| crystal | space group | theory | result |
|---|---|---|---|
| C3H6N4O3 | C2/c | r²SCAN+rVV10 | mean Bader charge on carbon atoms 2.01 e; mean Bader charge on hydrogen atoms 0.51 e; mean Bader charge on oxygen atoms -1.27 e; mean Bader charge on nitrogen atoms -1.33 e |
| Cl5I | Pm | r²SCAN+rVV10 | mean Bader charge on iodine atoms 1.13 e; mean Bader charge on chlorine atoms -0.23 e |
| Gd4S12Si3 | P21/c | r²SCAN | mean Bader charge on gadolinium atoms 1.98 e; mean Bader charge on silicon atoms 2.72 e; mean Bader charge on sulfur atoms -1.34 e |
| S6SrY4 | Cmcm | r²SCAN | mean Bader charge on strontium atoms 1.55 e; mean Bader charge on yttrium atoms 1.88 e; mean Bader charge on sulfur atoms -1.51 e |
| Au4MgPd | C2/m | r²SCAN | mean Bader charge on magnesium atoms 1.65 e; mean Bader charge on palladium atoms -0.15 e; mean Bader charge on gold atoms -0.38 e |
| ScAlTeO6 | P-31c | r²SCAN | mean Bader charge on scandium atoms 2.22 e; mean Bader charge on aluminum atoms 2.59 e; mean Bader charge on tellurium atoms 3.47 e; mean Bader charge on oxygen atoms -1.38 e |
| F7Na3U | Cm | r²SCAN+U | mean Bader charge on sodium atoms 0.91 e; mean Bader charge on uranium atoms 2.86 e; mean Bader charge on fluorine atoms -0.80 e |
| Ta3TeBr7 | Cm | r²SCAN+rVV10 | mean Bader charge on tantalum atoms 1.46 e; mean Bader charge on tellurium atoms -0.46 e; mean Bader charge on bromine atoms -0.56 e |
| BaCuO2 | P63/mmc | r²SCAN+U | mean Bader charge on barium atoms 1.61 e; mean Bader charge on copper atoms 0.75 e; mean Bader charge on oxygen atoms -1.18 e |
| BaN2 | I4/mmm | r²SCAN | mean Bader charge on barium atoms 1.45 e; mean Bader charge on nitrogen atoms -0.73 e |
| Cr2Mn4Zn3C3 | C2/c | r²SCAN | mean Bader charge on chromium atoms 0.99 e; mean Bader charge on manganese atoms 0.78 e; mean Bader charge on zinc atoms -0.25 e; mean Bader charge on carbon atoms -1.45 e |
| LiAuCm4O8 | Cmmm | r²SCAN | mean Bader charge on lithium atoms 0.90 e; mean Bader charge on gold atoms 0.99 e; mean net atomic charge of curium from Bader analysis 2.09 e; mean Bader charge on oxygen atoms -1.28 e |